Simulation summary

## polar o-HfO2 with 6.25% of the cations replaced by La and 1.56% of the O sites left vacant as compensation, (001) film, in-plane biaxial strain -1%, a single quasi-random Hf30La2O63 configuration, best (lowest) unconstrained path found for reversing P in 32 f.u.
r²SCAN+rVV10 results
volume per cation site at the transition state: 33.78 Å³
theoretical E_gap (at the transition state): 4.01 eV

## rock salt GaN with Mg on 8.33% of the cation sites and Sn on 8.33% of the cation sites, stress-free, one quasi-random Ga40Mg4Sn4N48 cell
r²SCAN+rVV10 results
cell volume per cation: 19.26 Å³

## Y/Mo co-substituted Pca2₁ Hf0.5Zr0.5O2 (Y on 12.5% of cation sites, Mo on 6.25% of cation sites), stress-free boundary conditions, one quasirandom Hf13Zr13Y4Mo2O64 simulation cell, whole-cell polarization switching that swaps polar and spacer layers
r²SCAN+rVV10 results
volume per cation site at the transition state: 34.41 Å³
theoretical E_gap (at the transition state): 2.23 eV

## (La,Si):HfO2, tetragonal P42/nmc, 12.5% La plus 6.25% Si cation-site substitution with compensating vacancies on 3.12% of O sites, fully relaxed, single Hf26La4Si2O62 SQS
r²SCAN+rVV10 results
remark: the tetragonal cell is distorted, and is tetragonal only on average
cell volume per cation: 34.26 Å³

## antipolar Pbca-Hf0.5Zr0.5O2 with 3.12% of the host cations replaced by strontium and 1.56% of the oxygen sites left vacant to compensate, epitaxial constraint: polar phase (001), biaxial strain 0%, orientation of lowest energy for this phase, 1 SQS, Zr16Hf15SrO63
r²SCAN+rVV10 results
cell volume per cation: 33.74 Å³
in-plane film stress, averaged over the two in-plane directions (tensile > 0): 1.4 GPa

## Be/Ge co-doped zinc-blende GaN (12.5% Be and 12.5% Ge, as fractions of cation sites), fully relaxed, single Ga36Be6Ge6N48 SQS
r²SCAN+rVV10 results
cell volume per cation: 21.59 Å³

## layered hexagonal (held flat) GaN with Li on 4.17% of the cation sites and P on 4.17% of the cation sites, stress-free, one quasi-random Ga44Li2P2N48 cell
r²SCAN+rVV10 results
cell volume per cation: 22.10 Å³
c-to-a ratio: 1.454

## Zn/Si co-doped zinc-blende Al0.75Sc0.25N (4.17% Zn and 4.17% Si, as fractions of cation sites), fully relaxed, single Al32Sc12Si2Zn2N48 SQS
r²SCAN+rVV10 results
cell volume per cation: 22.61 Å³